{"formula": "Al2 B1 Ga2 N5", "sg": "R3m", "xc": "PET-OMAD-S (machine-learned potential)", "mean atomic volume [Å³/atom]": 9.9}
{"formula": "Au5Ag", "sg": "P-62m", "case": "+0.75% shear strain between [0001] and [11-20]", "xc": "HSE06", "N(E) within ~0.2 eV of EF [states/eV per atom]": 0.239, "strain energy per atom [meV/atom]": 0.083, "τ [GPa]": 0.194}
{"formula": "CaAg2In", "sg": "Fm-3m", "case": "on the lattice of YAg2In", "xc": "LDA", "N(E) within ~0.2 eV of EF [states/eV per atom]": 0.424}
{"formula": "ordered Sr1.75Ca0.25P", "sg": "R3m", "xc": "PBEsol", "remark": "without LO-TO splitting", "maximum zone-center phonon frequency (no LO-TO splitting) [1/cm]": 261}